DFT results

formula  case  functional  Eckart tunneling factor at the highest transition state (100 °C)  Eckart tunneling factor at the highest transition state (200 °C)  Eckart tunneling factor at the highest transition state (300 °C)  Eckart tunneling factor at the highest transition state (400 °C)
gas-phase reaction MoH2Cp2 + Si(OH)(OSiH3)3 → MoHCp2(OH) + SiH(OSiH3)3  second reactant: a molecular model of a lone silanol; surface modeled: silica  ωB97M-V//ωB97X-D3(BJ)  1.1  1.1  1  1
gas-phase conversion of Al(C₂H₅)₃ to Al(C₂H₅)₂(SiH₃) via silylation by SiH₄ with release of C₂H₆  -  ωB97M-V//ωB97X-D3(BJ)  4.5  2.3  1.7  1.5
reaction of MoCl₄ with HI to form MoCl₃I and HCl in the gas phase  -  ωB97M-V//ωB97X-D3(BJ)  1  1  1  1
gas-phase reaction Hf(CH3O)(MeCp)2(CH3) + SiH3NHSiH3 → Hf(N(SiH3)2)(CH3O)(MeCp)2 + CH4  second reactant: a molecular model of an imide bridge; surface modeled: silicon nitride  ωB97M-V//ωB97X-D3(BJ)  3.7  2.1  1.6  1.4
gas-phase abstraction Pt(MeCp)(CH3)3 + CH3 → Pt(MeCp)(CH2)(CH3)2 + CH4  -  ωB97M-V//ωB97X-D3(BJ)  12  4.2  2.6  2
the gas-phase reaction HCl + Si(OCH3)(OSiH3)3 → CH3OH + SiCl(OSiH3)3  second reactant: a molecular model of a methoxy group; surface modeled: silica  ωB97M-V//ωB97X-D3(BJ)  1  1  1  1
gas-phase reaction Al(CH3CH(CH3)O)(CH3)2 + Si(OH)(NH2)3 → Al(CH3CH(CH3)O)(OSi(NH2)3)(CH3) + CH4  second reactant: a molecular model of a silanol on nitride; surface modeled: silicon nitride  ωB97M-V//ωB97X-D3(BJ)  1  1  1  1
the gas-phase reaction WCl5 + Si(OH)(CH3)(OSiH3)2 → W(OSi(CH3)(OSiH3)2)Cl4 + HCl  second reactant: a molecular model of a silanol beside a methyl; surface modeled: a low-k organosilicate  ωB97M-V//ωB97X-D3(BJ)  1  1  1  1
metathesis reaction SiBr₄ + Si₂H₆ → SiHBr₃ + SiH₃SiH₂Br in the gas phase  -  ωB97M-V//ωB97X-D3(BJ)  1  1  1  1
gas-phase reaction Si(CH3)3(NHSi(CH3)3) + C6H5OH → Si(CH3)3(OC6H5) + Si(CH3)3(NH2)  second reactant: a molecular model of a phenolic hydroxyl; surface modeled: an oxidised carbon mask, or a resist  ωB97M-V//ωB97X-D3(BJ)  1  1  1  1
the gas-phase ligand exchange TaBr5 + SiH3N(CH3)2 → Ta(N(CH3)2)Br4 + SiH3Br  -  ωB97M-V//ωB97X-D3(BJ)  1  1  1  1
gas-phase reaction H2O + cyclo[OSiH2OSiH2OSiH2OSiH2] → HOSiH2OSiH2OSiH2OSiH2OH  second reactant: a molecular model of a siloxane ring of four Si; surface modeled: silica  ωB97M-V//ωB97X-D3(BJ)  1.5  1.3  1.2  1.1